MgYZn4 (space group P6/mmm)
functional: MS2
volume: 18 Å³/atom

ScAlO3 (space group Pm-3m, cubic)
functional: GW (G0W0@HSE06)
calculated band gap: 3.5 eV

MgScTa (space group I4mm, tetragonal), on the lattice of MgScZr
functional: DFT (PBEsol)
lowest optical phonon at the zone centre (negative if imaginary): 157.8 cm⁻¹

GaAl3PAs3 (space group Pmm2, orthorhombic)
functional: MS2
volume: 22 Å³/atom

CdHg4Se5 (space group I-4)
functional: PET-OMAD-S (machine-learned potential)
shear modulus (Hill average): 13.97 GPa
Young's modulus (Hill average): 38.33 GPa
elastic constant C11: 64.84 GPa
elastic constant C12: 39.97 GPa
elastic constant C13: 45.10 GPa
elastic constant C33: 59.51 GPa

LiIrBi2O6 (space group R3), -3.6% biaxial strain in the (11-20) plane
functional: PET-OMat-S (machine-learned potential)
energy relative to the unstrained cell: 11.27 meV/atom
mean in-plane stress, positive in tension: -3.978 GPa

SrCdSSe (space group R3m)
functional: DFT (PBEsol)
shear modulus (Hill average): 21.50 GPa
Young's modulus (Hill average): 57.60 GPa
elastic constant C11: 89.95 GPa
elastic constant C12: 51.01 GPa
elastic constant C13: 42.64 GPa

half-Heusler TiPtGe, -0.8% biaxial strain in the (001) plane
functional: GLLB-SC
calculated band gap: 1.4 eV

HgCuSe2 (space group P3m1, trigonal)
functional: DFT (PBEsol)
lowest optical phonon at the zone centre (negative if imaginary): 16.41 cm⁻¹

GeSiC2 (space group R3m), at 10 GPa
functional: DFT (r2SCAN)
lattice constant a: 3.102 Å
lattice constant c: 15.91 Å
density: 4.684 g/cm³
mean distance to the nearest neighbour: 1.749 Å
shortest distance from Ge to its first shell of neighbours: 1.939 Å
longest distance from Ge to its first shell of neighbours: 1.939 Å

CdTa2O6 (space group Imm2, orthorhombic)
functional: DFT (PBEsol)
transverse speed of sound in a polycrystal: 3.227 km/s
elastic Debye temperature: 458.6 K

Ga3BNSb3 (space group Amm2, orthorhombic)
functional: hybrid DFT (HSE06)
calculated band gap: 0.0 eV

CaZnIn5 (space group P4/mmm, tetragonal)
functional: PET-MAD-S 1.6 (machine-learned potential)
elastic constant C44: 2.46 GPa
Poisson's ratio (Hill average): 0.432
longitudinal speed of sound in a polycrystal: 2.728 km/s
transverse speed of sound in a polycrystal: 0.943 km/s
elastic Debye temperature: 109.8 K

TiNb2Cr (space group P4/mmm, tetragonal)
functional: MACE-MPA-0 (machine-learned potential)
remark: without LO-TO splitting
highest zone-center phonon frequency: 227 cm-1

K2PtSe2 (space group Immm, orthorhombic)
functional: HLE16
mean electronic relative permittivity: 5.033
long-wavelength refractive index (mean over directions): 2.244

LaO2 (space group Immm, orthorhombic)
functional: DFT (r2SCAN)
volume: 16 Å³/atom